Calculated properties

When TiPtNi2Si4 in Pm, monoclinic (-0.8% biaxial strain in the (001) plane) is calculated with GGA-PBE, the density of states within about 0.2 eV of the Fermi level is 0.334 states/eV per atom, the energy relative to the unstrained cell is 0.960 meV/atom and the mean in-plane stress, positive in tension is -1.368 GPa.
We ran GGA-PBE on PdNiAuZn in F-43m, cubic (remark: doubtful) and found that its density of states within about 0.2 eV of the Fermi level is 0.550 states/eV per atom.
We ran GGA-PBE on Ruddlesden-Popper Sr2MoO4 and found that its density of states within about 0.2 eV of the Fermi level is 0.377 states/eV per atom.
We ran GGA-PBE on TiPdNi2Si4 in Pm, monoclinic (+1.8% shear strain between [001] and [010]) and found that its density of states within about 0.2 eV of the Fermi level is 0.571 states/eV per atom.
We ran GGA-PBE on β-NiMn and found that its density of states within about 0.2 eV of the Fermi level is 0.771 states/eV per atom, its mean Fermi velocity is 3.198 10⁵ m/s, its spin polarisation near the Fermi level is -63.11 % and its largest spin moment on one atom is 3.441 μB.
When FePtNi6 in Fm-3m, cubic (+1% biaxial strain in the (111) plane) is calculated with GGA-PBE, the density of states within about 0.2 eV of the Fermi level is 1.200 states/eV per atom, the spin polarisation near the Fermi level is -70.58 %, the largest spin moment on one atom is 3.092 μB, the energy relative to the unstrained cell is 2.910 meV/atom and the mean in-plane stress, positive in tension is 3.886 GPa.
When delta-hafnium nitride is calculated with GGA-PBE, the density of states within about 0.2 eV of the Fermi level is 0.304 states/eV per atom and the mean Fermi velocity is 10.90 10⁵ m/s.
When fcc gold is calculated with WC, the density of states within about 0.2 eV of the Fermi level is 0.285 states/eV per atom, the mean Fermi velocity is 13.37 10⁵ m/s, the shear modulus (Hill average) is 23.61 GPa, the Young's modulus (Hill average) is 67.75 GPa, the elastic constant C11 is 191.0 GPa and the elastic constant C12 is 164.7 GPa. Measurements on Au (Fm-3m) find a shear modulus of 27.5 GPa, a Young's modulus of 78 GPa (293 K), a C11 of 192.9 GPa (fcc, single crystal, 298 K, adiabatic) and a C12 of 157 GPa (single crystal, 298 K, adiabatic).
When BaNi2PbSi in I4mm (on the lattice of BaNi2GeSi) is calculated with LAK, the density of states within about 0.2 eV of the Fermi level is 0.652 states/eV per atom.
When Si2CGe in R3m, rhombohedral is calculated with r²SCAN, the density of states within about 0.2 eV of the Fermi level is 0.070 states/eV per atom.
We ran AM05 on Cr3C2N in P-62m, hexagonal (+1.6% biaxial strain in the (0001) plane, other dimensions held) (remark: doubtful) and found that its density of states within about 0.2 eV of the Fermi level is 0.400 states/eV per atom, its energy relative to the unstrained cell is 10.57 meV/atom and its mean in-plane stress, positive in tension is 13.11 GPa.
When CdSnSeTe in P3m1, trigonal is calculated with GGA-PBE, the density of states within about 0.2 eV of the Fermi level is 0.059 states/eV per atom.